Calculated properties

Ni3Ru7 in P-6m2, Co on the Ru site (CoRu) (site 2 of 4), 14.3% Co-doped; BLYP; density of states within about 0.4 eV of the Fermi level: 1.375 states/eV per atom; spin polarisation near the Fermi level: -13.02 %; net spin moment of the cell: 2.001 μB; largest spin moment on one atom: 1.166 μB
Al8BaCa3 in R3m, neutral Ba-on-Ca antisite defect (BaCa) (next to 12 Al, 3 Ba and 1 Ca), supercell size: 48 atoms; r2SCAN+SOC; density of states within about 0.4 eV of the Fermi level: 0.476 states/eV per atom
Ba2IrO6 in P63mc, Pt substituting for Ir, 1 in 4; HSE06 (remark: doubtful: the cell isn't fully relaxed); density of states within about 0.4 eV of the Fermi level: 0.492 states/eV per atom
Al4PtRu in R-3m; HSE06; density of states within about 0.4 eV of the Fermi level: 0.380 states/eV per atom
Ga2IrV5 in I4/mmm; mBEEF; density of states within about 0.4 eV of the Fermi level: 1.062 states/eV per atom
InGa3N2Sb2 in C2, Sn substituting for Sb, 25% Sn; r2SCAN+SOC; density of states within about 0.4 eV of the Fermi level: 0.216 states/eV per atom
Ba3Pd2Ag7 in C2/m, neutral Pd vacancy, 36-atom cell; r²SCAN; density of states within about 0.4 eV of the Fermi level: 0.443 states/eV per atom
CCoRh2Sc in P4/mmm, Ir on the Rh site (IrRh), substituted fraction x = 1/12; r²SCAN; density of states within about 0.4 eV of the Fermi level: 0.394 states/eV per atom